Simulation summary

* lithium molybdenum fluoride LiMoF<sub>4</sub> (space group P2<sub>1</sub>/c): r2SCAN+U average spin moment per Mo atom including induced moments 3 μB
* cesium technetium fluoride CsTcF<sub>6</sub> (space group R-3m): r²SCAN effective mass of electrons in the (001) plane 12 mₑ, c-axis electron effective mass 14 mₑ
* LiAlCl4 (space group P21/c): r²SCAN modulus of the aluminum nuclear quadrupole coupling e²Qq/h 3.11 MHz, frequency of the uppermost Al NQR line 0.849 MHz
* MgFeGe<sub>2</sub>O<sub>6</sub> (space group C2/c): r2SCAN+U conduction-band effective mass 0.38 mₑ
* intermetallic MgPd<sub>6</sub>Ag<sub>2</sub> (space group P4<sub>2</sub>/mnm): r²SCAN interband contribution to ε<sub>2</sub> at 3 eV 9.6, interband contribution to ε<sub>2</sub> at 5 eV 4.9
* ordered Ba<sub>0.125</sub>Sr<sub>0.875</sub> (space group Fm-3m): r²SCAN elastic modulus c<sub>11</sub> 14.8 GPa, elastic modulus c<sub>12</sub> 9.8 GPa, elastic modulus c<sub>44</sub> 12.2 GPa
* strontium nickel manganese nitride Sr<sub>8</sub>NiMn<sub>2</sub>N<sub>8</sub> (space group C2/m): r²SCAN plasma frequency 1.00 eV, rms Fermi velocity ⟨v_F²⟩^(1/2) 1.73 ×10⁵ m/s, λ × ρ<sub>0</sub> 90.0 ×10⁻¹⁶ Ω m², minimum plasma energy ħω_p 0.24 eV, maximum Drude plasma frequency 1.68 eV, resistivity–mean free path product along the best axis 32.6 ×10⁻¹⁶ Ω m²
* TiFeNiSn (space group F-43m): r²SCAN interband contribution to ε<sub>2</sub> at 3 eV 17, interband contribution to ε<sub>2</sub> at 5 eV 9.5